Computed values

At the DFT-PBE level, MgZnIn4O8 [F-43m, cubic] (using the CdZnIn4O8 cell parameters) shows a mean distance to the nearest neighbour of 2.140 Å and a mean distance from the Mg site to its 4 nearest neighbours of 2.101 Å.